First-principles data

Mo2Ta5 (C2/m) by r²SCAN -> imaginary dielectric function ε_2 (interband only) at 3 eV 19, imaginary dielectric function ε_2 (interband only) at 5 eV 17
Ag3Pd4Sb (I4/mmm) by r²SCAN -> imaginary dielectric function ε_2 (interband only) at 0.5 eV 36, imaginary dielectric function ε_2 (interband only) at 0.75 eV 32, imaginary dielectric function ε_2 (interband only) at 1 eV 34, imaginary dielectric function ε_2 (interband only) at 1.25 eV 22, imaginary dielectric function ε_2 (interband only) at 1.5 eV 19, imaginary dielectric function ε_2 (interband only) at 2 eV 15
SrRhGa3 (I4mm) by r²SCAN -> imaginary dielectric function ε_2 (interband only) at 0.5 eV 58, imaginary dielectric function ε_2 (interband only) at 0.75 eV 40, imaginary dielectric function ε_2 (interband only) at 1 eV 45, imaginary dielectric function ε_2 (interband only) at 1.25 eV 44, imaginary dielectric function ε_2 (interband only) at 1.5 eV 30, imaginary dielectric function ε_2 (interband only) at 2 eV 12
MoNb14Pt (P4/mmm) by r²SCAN -> imaginary dielectric function ε_2 (interband only) at 0.5 eV 79, imaginary dielectric function ε_2 (interband only) at 0.75 eV 54, imaginary dielectric function ε_2 (interband only) at 1 eV 41, imaginary dielectric function ε_2 (interband only) at 1.25 eV 40, imaginary dielectric function ε_2 (interband only) at 1.5 eV 34, imaginary dielectric function ε_2 (interband only) at 2 eV 27
P5Y4Zr (I4/mmm) by r²SCAN -> imaginary dielectric function ε_2 (interband only) at 0.5 eV 11, imaginary dielectric function ε_2 (interband only) at 0.75 eV 3.9, imaginary dielectric function ε_2 (interband only) at 1 eV 3.5, imaginary dielectric function ε_2 (interband only) at 1.25 eV 7.5, imaginary dielectric function ε_2 (interband only) at 1.5 eV 9.0, imaginary dielectric function ε_2 (interband only) at 2 eV 11
Zr3Ru4Al (Pmmm) by r²SCAN -> imaginary dielectric function ε_2 (interband only) at 3 eV 22, imaginary dielectric function ε_2 (interband only) at 5 eV 14
VRh6Zn5 (Cmmm) by r²SCAN -> imaginary dielectric function ε_2 (interband only) at 0.5 eV 65, imaginary dielectric function ε_2 (interband only) at 0.75 eV 42, imaginary dielectric function ε_2 (interband only) at 1 eV 35, imaginary dielectric function ε_2 (interband only) at 1.25 eV 33, imaginary dielectric function ε_2 (interband only) at 1.5 eV 33, imaginary dielectric function ε_2 (interband only) at 2 eV 28
La3Al (Pmmn) by r²SCAN -> imaginary dielectric function ε_2 (interband only) at 0.5 eV 73, imaginary dielectric function ε_2 (interband only) at 0.75 eV 55, imaginary dielectric function ε_2 (interband only) at 1 eV 43, imaginary dielectric function ε_2 (interband only) at 1.25 eV 43, imaginary dielectric function ε_2 (interband only) at 1.5 eV 39, imaginary dielectric function ε_2 (interband only) at 2 eV 29